- triclinic ZnAl2Te3Se [P1], positive charge carriers (holes): r2SCAN+SOC maximum PF/τ at 300 K 12 ×10¹⁰ W/(m K² s), maximum PF/τ at 600 K 32 ×10¹⁰ W/(m K² s), maximum PF/τ at 900 K 47 ×10¹⁰ W/(m K² s)
- tetragonal Sn4GeSe5 [I4], free carriers (electrons): r2SCAN+SOC (remark: The undoped crystal's own electrons and holes change the coefficient by 10 μV/K or more up to 10¹⁹ per cm³ at 600 K and up to 10²⁰ at 900 K, and the second set's often at heavier doping and lower temperature too. Those values hang on the gap, and on giving electrons and holes the same relaxation time. r2SCAN usually makes a gap too narrow. HSE06 gives these bands a gap of 0.34 eV) maximum PF/τ at 300 K 14 ×10¹⁰ W/(m K² s), maximum PF/τ at 600 K 36 ×10¹⁰ W/(m K² s), maximum PF/τ at 900 K 67 ×10¹⁰ W/(m K² s)